Compound	Symmetry	Case	Theory	Result
magnesium metastannate (MgSnO3)	No. 63	-	hybrid DFT (HSE06)	median energy of the optical transitions 11.09 eV
Ta2Ti2WRu3	P4mm	2 + 2 superlattice	BLYP+SOC	density of states within about 0.4 eV of the Fermi level 0.640 states/eV per atom